{"formula": "rhombohedral PuTlS2", "sg": "R-3m, No. 166", "xc": "r2SCAN+rVV10", "main component V_zz of the EFG tensor at Tl [×10²¹ V/m²]": -5.73, "EFG asymmetry (Tl)": 0.03, "main component V_zz of the EFG tensor at S [×10²¹ V/m²]": 1.72, "EFG asymmetry (S)": 0.49, "magnitude of the S quadrupole coupling constant [MHz]": 2.89, "highest nuclear quadrupole resonance frequency of sulfur [MHz]": 1.50}
{"formula": "orthorhombic AgCa3Ge3", "sg": "Cmcm, No. 63", "xc": "r2SCAN meta-GGA", "main component V_zz of the EFG tensor at Ag [×10²¹ V/m²]": 14.2, "EFG asymmetry (Ag)": 0.03}
{"formula": "monoclinic GdCsP4O12", "sg": "P21/c, No. 14", "xc": "r2SCAN meta-GGA", "main component V_zz of the EFG tensor at Cs [×10²¹ V/m²]": -6.65, "EFG asymmetry (Cs)": 0.27, "magnitude of the Cs quadrupole coupling constant [MHz]": 0.552, "highest nuclear quadrupole resonance frequency of cesium [MHz]": 0.117, "main component V_zz of the EFG tensor at Gd [×10²¹ V/m²]": 11.9, "EFG asymmetry (Gd)": 0.76}
{"formula": "tetragonal Rh2BaAsP", "sg": "I4mm, No. 107", "xc": "r2SCAN meta-GGA", "main component V_zz of the EFG tensor at Ba [×10²¹ V/m²]": -8.32, "EFG asymmetry (Ba)": 0.00, "magnitude of the Ba quadrupole coupling constant [MHz]": 47.5, "highest nuclear quadrupole resonance frequency of barium [MHz]": 23.7, "main component V_zz of the EFG tensor at Rh [×10²¹ V/m²]": -0.97, "EFG asymmetry (Rh)": 0.15}
{"formula": "tetragonal CuAgPSe4", "sg": "I-4, No. 82", "xc": "r2SCAN+rVV10", "main component V_zz of the EFG tensor at Ag [×10²¹ V/m²]": 2.54, "EFG asymmetry (Ag)": 0.00, "main component V_zz of the EFG tensor at Cu [×10²¹ V/m²]": -1.32, "EFG asymmetry (Cu)": 0.00, "magnitude of the Cu quadrupole coupling constant [MHz]": 7.03, "highest nuclear quadrupole resonance frequency of copper [MHz]": 3.52}
{"formula": "orthorhombic SnAgZr", "sg": "Pnma, No. 62", "xc": "r2SCAN meta-GGA", "main component V_zz of the EFG tensor at Sn [×10²¹ V/m²]": 7.67, "EFG asymmetry (Sn)": 0.21}
{"formula": "triclinic Zn5Cu2Ir2", "sg": "P-1, No. 2", "xc": "r2SCAN meta-GGA", "main component V_zz of the EFG tensor at Cu [×10²¹ V/m²]": -4.42, "EFG asymmetry (Cu)": 0.42, "magnitude of the Cu quadrupole coupling constant [MHz]": 23.5, "highest nuclear quadrupole resonance frequency of copper [MHz]": 12.1}
{"formula": "FrGdHgSe3", "sg": "Cmcm", "xc": "r2SCAN+rVV10", "main component V_zz of the EFG tensor at Fr [×10²¹ V/m²]": 14.0, "EFG asymmetry (Fr)": 0.09, "main component V_zz of the EFG tensor at Gd [×10²¹ V/m²]": 6.99, "EFG asymmetry (Gd)": 0.19, "magnitude of the Gd quadrupole coupling constant [MHz]": 215, "highest nuclear quadrupole resonance frequency of gadolinium [MHz]": 108}